Calculated properties

1. amorphous HfO2 with 6.7 OH per nm², trichloro(cyclopentadienyl)hafnium adsorbed on a full inhibitor layer of (dimethylamino)trimethylsilane (bound by SiMe3(NMe2) + H* → SiC3H9* + C2H7N; 2.5 per nm²), 1.19 nm² cell, gas at 10 Pa: transition-state theory on ωB97M-V//r2SCAN+rVV10 (remark: not checked against measurements; one patch of a glass that a learned potential made; with estimated vibrations) common logarithm of the fraction of sites occupied by the intact molecule at equilibrium at 250 °C, disregarding reactions -6.3
2. dissociative electron ionisation of an isolated SiCl$_{3}$(NH$_{2}$) molecule into SiCl$_{3}$⁺, neutral NH$_{2}$ and 2 outgoing electrons: r2SCAN-D4//ωB97X-D3(BJ) (remark: not checked against measurements) E$_{th}$ (thermochemical, 0 K) 12.34 eV
3. alpha-quartz GeO$_{2}$ (P3$_{1}$21), oxygen-site fluorine, charge 0, spin 1/2, about C1 symmetry, nucleus: Ge with 3 O at 1.77 to 1.78 Å, with the most spin: r2SCAN on HSE06 geometries (remark: this charge is never the stable one) germanium-73 quadrupole coupling constant (QCC) -10.9 MHz, local spin population from Voronoi analysis 0.471 electrons
4. polar orthorhombic HfO$_{2}$ with Si substituting for 6.25% of the cations, (001) layer under equibiaxial strain of -3%, one Hf$_{30}$Si$_{2}$O$_{64}$ special quasi-random cell, domain-wall-free switching through Pbcm with oxygen displaced across the cation layers: LDA (remark: not checked against measurements) switching barrier E$_{b}$ 131.5 meV per formula unit, reaction energy of polarization switching, E$_{final}$ − E$_{initial}$, without dopant rearrangement 0.4 meV per formula unit, P$_{sp}$ (half the switching charge along c) 74.1 μC cm⁻²
5. (B, Gd)-codoped w-AlN with B on 16.7% and Gd on 16.7% of cation sites, unstressed, disorder represented by a single Al$_{32}$B$_{8}$Gd$_{8}$N$_{48}$ quasirandom cell: r2SCAN+rVV10 average Born effective charge of N perpendicular to the c axis -2.68 e, mean Z*$_{zz}$ of N (z ∥ c) -2.87 e
6. adsorbed W(CO)$_{6}$ on hydroxylated hexagonal-phase La$_{2}$O$_{3}$(0001) with a hydroxyl density of 10.0 OH nm⁻², coverage 0.83 × 10¹⁴ cm⁻², molecular state: r2SCAN+rVV10 (remark: one of several forms of this termination; the surface is metastable, as it has a lower form; a bond of the surface opens) adsorbate charge state from Bader charge analysis (net charge, electron gain negative) -0.37 e, adsorption-induced vacuum level shift 1.80 eV
7. two-atom system of uncharged Sn and Cs in free space, lowest electronic state found, head-on collision, vs. center-of-mass energy: scalar-relativistic CCSD(T) (remark: not checked against measurements) apsis of the collision at 1000 eV 0.746 Å, apsis of the collision at 3000 eV 0.535 Å
8. clean Ru(0001), reaction HfCl4 → HfCl3* + Cl* at a full inhibitor layer of bis(dimethylamino)dimethylsilane (bound by SiMe2(NMe2)2 → SiC6H17N2* + ½ H2; 1.9 per nm²), 1.57 nm² periodic slab model: r2SCAN+rVV10 (remark: not checked against measurements; the inhibitors move aside, over an unknown barrier) E(adsorbed products) − E(separated reactants) -1.56 eV